PBEsol ΔSCF on r2SCAN+rVV10 geometries predicts that an I atom (in HISi; bonded to Si) of reacted SiH2I2 (split into H3IO2Si (with H2O2 from the slab, with no bond to the surface), H (on Ge) and I (on Ge)) on Ge(100)(2×1) with 0.5 ML OH and 0.5 ML H paired on each dimer, with OH confined to one side of the row (coverage 0.78 per nm²) (remark: not checked against measurements; other products may be lower) has an I 3d5/2 binding energy shift relative to I bonded to Si in gas-phase SiH₂I₂ of -1.82 eV.
BEEF-vdW on rev-vdW-DF2 geometries predicts that an ordered monolayer of the carboxylic acid C3H6O2 (R-COOH → RCOO* + ½ H2, R = ethyl) on bare RuAl(110) (3.19 molecules per nm², 2 per cell) (remark: not checked against measurements; r2SCAN+rVV10's magnetism here may be an artefact) has a SAM formation energy per molecule vs the unfunctionalized surface and gas-phase precursor (negative if exothermic) of -1.13 eV and a work function of the bare surface of 4.91 eV.
r2SCAN+rVV10 on r2SCAN geometries gives (111) cleavage through a layer of substitutional V on Ir sites in iridium (Ir) (Fm3̄m) (3.91 V per nm² or 1 per 4 primitive cells of the plane, neutral cell, cut between atomic planes 2.22 Å apart) (remark: the same calculation in r2SCAN missed its lab check) a change in relaxed work of separation per V atom (bulk-to-surface segregation energy, negative if embrittling) of 0.49 eV and a relaxed (W_sep − W_sep,pure)/W_sep,pure of 5.2 %.
RPBE//rev-vdW-DF2 gives the reaction Hf(CH3)2Cp2(g) + 4 SiH3Cl(g) → HfSi(s) + 2 SiCl2(g) + 6 C2H4(g) + SiH4(g) (remark: this method missed its lab check, putting depositions too far uphill) an E_elec(products) − E_elec(reactants) of 2.88 eV, a reaction free energy at 200 °C with each gas at 1 bar of 0.04 eV, a reaction free energy at 300 °C with each gas at 1 bar of -0.60 eV and a reaction free energy at 400 °C with each gas at 1 bar of -1.22 eV.
r2SCAN gives a Cl interstitial in tantalum heminitride (Ta₂N) (P3̄1m) (another low site, Cl next to 6 Ta and 1 N, host N displaced off the lattice sites, 2.06 Å from the nearest ideal Ta site) a Bader charge on Cl of -1.19 e and a volume of the Cl atom's Bader basin of 13.8 Å^3.
PBEsol on HSE06 geometries predicts that In on Hf's site (charge -1; 0.6 Å into the amorphous HfO2 from the interface; nearest its centre are In at 0.0 Å, O at 2.0 Å and O at 2.0 Å) in a stack of amorphous HfO2 on amorphous InGaZn4O7 (remark: atoms' shifts narrowly missed their lab check; one small model of the interface) has a change in Zn 2p binding energy on introducing the defect (initial-state model, single atom, higher in value of 2 kinds of site 3.1 Å from the defect centre) of -0.24 eV, a defect-induced initial-state O 1s CLS of a single atom at 3.1 Å from the centre of the defect of -0.15 eV, a defect-induced initial-state Zn 2p CLS of a single atom at 3.4 Å from the centre of the defect of -0.20 eV, a defect-induced initial-state Hf 4f CLS of a single atom at 3.5 Å from the centre of the defect of -0.17 eV, a defect-induced initial-state Zn 2p CLS of a single atom at 3.5 Å from the centre of the defect of -0.18 eV and a defect-induced O 1s BE shift without final-state effects (one atom 3.6 Å from the defect center, lower signed value of the 2 site types there) of -0.22 eV.
r2SCAN on HSE06 geometries predicts that a N antisite on the O site next to a N antisite on the O site in sinoite (disilicon dinitride oxide) (charge -1, spin 1/2, about Cs symmetry) (remark: this charge is never the stable one) has an integrated spin density summed over all N sites of 0.98 electrons, an integrated spin density summed over all O sites of 0.01 electrons and an integrated spin density summed over all Si sites of 0.00 electrons.
r2SCAN gives an In atom (bonded to 6 O at 2.12 to 2.30 Å) in amorphous In-Zn oxide (In:Zn = 1:1) (defect-free, quenched sample 6) (remark: such values missed their lab check, which had only other elements; a learned potential made the glass) a C_Q (e²qQ/h) of ¹¹⁵In of -163 MHz and a η (EFG) of 0.58.
r2SCAN+rVV10 predicts that the band of the Hf-O stretch of OH bonded to Hf (mixed with the Hf-O stretch of O bonded to Hf and Si; the lower in wavenumber of 2 such; one mode per cell) at the reacting site after the step Hf-O-H* + SiH(NMe2)3 → Hf-O-SiH(NMe2)2* + HNMe2 (earlier: HfCl4 binds at O-H and loses Cl as HCl, then H2O replaces the grafted group's Cl with OH, releasing HCl (three times)) on α-cristobalite SiO₂(101) surface with 4.9 single silanol groups per nm² (1.6 nm² cell) (remark: the product may have lower forms; less sure, as it couples to atoms that were held) has a proportion of the band due to the named motion of 66 %.
r2SCAN gives P on In's site next to P on In's site in zinc-blende InP (F-43m) (charge +2, atom: In with 4 P at 2.53 to 2.65 Å, 4.1 Å from the defect) an In Bader charge q (ground state) of 0.83 e and an In Bader charge variation ΔQ with respect to the perfect lattice of 0.01 e.
r2SCAN predicts that a Ga atom (with a share of the trapped electrons; neighbours O at 1.88, 1.90 and 1.91 Å; nearest metal Zn at 2.42 Å; 4.68 Å from the defect) at interstitial H (charge -1; as a hydroxyl; nearest metals Ga at 2.5 Å, Zn at 2.6 Å, Zn at 2.7 Å, Zn at 2.8 Å and Ga at 2.8 Å) in amorphous Ga-Zn-O with Ga:Zn = 1:2 (remark: such values missed their lab check; a learned potential made the glass; metals trap two of the electrons, and in HSE06 such forms are almost never as stable as charge +1) has a ⁷¹Ga QCC (C_Q) of -12.2 MHz and a η (EFG) of 0.61.
r2SCAN predicts that the F-43m phase of GaP with Se-for-P substitution at 6.25% of the P positions (doping level 1.5×10²¹ cm⁻³) (periodic array of neutral dopants, at the undoped r2SCAN lattice, no spin-orbit coupling) (remark: not checked against measurements; the sampled k-points may miss some valleys) has a Fermi level relative to the conduction band minimum of the undoped host at the same electron concentration with a jellium background of 0.313 eV.